Al₂Ni₂PtCo in P4mm, tetragonal by HSE06 hybrid DFT => DOS near E_F (about ±0.2 eV) 0.314 states/eV per atom, spin polarisation of the electronic states near the Fermi level -8.96 %, maximum spin magnetic moment on a single atom 1.913 μB
Sc₅Sb₄S(100) surface in I4/mmm, tetragonal, t_film = 8.1 Å by r²SCAN+D3(BJ)-ATM+SOC => DOS near E_F (about ±0.2 eV) 0.416 states/eV per atom
Y3PtAl3Si2 in P-62m by HSE12 => DOS near E_F (about ±0.2 eV) 0.300 states/eV per atom
NiCoFe₃Mn(110) surface in P4mm, tetragonal, t_film = 5.2 Å by DFT (PBEsol) (remark: doubtful: the run may have ended in a false, metastable or unconverged electronic or spin state) => DOS near E_F (about ±0.2 eV) 1.250 states/eV per atom, spin polarisation of the electronic states near the Fermi level -52.37 %
hexagonal ZrO in P-62m by optB86b-vdW => DOS near E_F (about ±0.2 eV) 0.043 states/eV per atom
SnInAu₂(100) surface in Pmmn, orthorhombic, t_film = 4.2 Å by r²SCAN+SOC => DOS near E_F (about ±0.2 eV) 0.425 states/eV per atom
Cu₃Ni₂Pt in Cm, monoclinic by DFT (PBEsol) => DOS near E_F (about ±0.2 eV) 1.040 states/eV per atom, G_H 74.97 GPa, Hill Young's modulus E_H 200.7 GPa, Poisson's ratio from the Hill-averaged bulk and shear moduli 0.338, polycrystalline longitudinal sound velocity 5.079 km s⁻¹, polycrystalline transverse sound velocity 2.510 km s⁻¹
Sn₃HgSbP(010) surface in P2₁/m, monoclinic, t_film = 6.0 Å by r2SCAN meta-GGA => DOS near E_F (about ±0.2 eV) 0.227 states/eV per atom
AlRu₂Sc₃(110) surface in P4/mmm, tetragonal, t_film = 9.1 Å by SOGGA (remark: doubtful) => DOS near E_F (about ±0.2 eV) 0.765 states/eV per atom
Ni₂PdCo₃(112̄0) surface in P6̄m2, hexagonal, t_film = 3.8 Å by DFT (PBEsol) => DOS near E_F (about ±0.2 eV) 1.553 states/eV per atom, spin polarisation of the electronic states near the Fermi level -76.76 %, maximum spin magnetic moment on a single atom 2.011 μB
Pd₂La₂Mg₃, (100) thin film, thickness: approx. 14 Å, indexing: ordered cell by DFT (PBEsol) => DOS near E_F (about ±0.2 eV) 0.729 states/eV per atom
hcp calcium(0001) surface in P6₃/mmc, hexagonal, t_film = 9.6 Å by OFR2 (remark: doubtful) => DOS near E_F (about ±0.2 eV) 1.490 states/eV per atom
Cu₄Pt₅W(110) surface in P4/mmm, tetragonal, t_film = 5.9 Å by r2SCAN meta-GGA => DOS near E_F (about ±0.2 eV) 0.695 states/eV per atom
ZnRhIrSi(110) surface in F4̄3m, cubic, t_film = 8.4 Å by DFT-LDA => DOS near E_F (about ±0.2 eV) 0.462 states/eV per atom
Ni3Sn-type Pt₃U(0001) surface, t_film = 9.9 Å by PBEsol+SOC (remark: doubtful) => DOS near E_F (about ±0.2 eV) 1.684 states/eV per atom, maximum spin magnetic moment on a single atom 1.229 μB, highest atom-resolved orbital moment m_L in absolute value 1.659 μB
RuNb₂Te₄ in C2/m, monoclinic by GAM => DOS near E_F (about ±0.2 eV) 0.521 states/eV per atom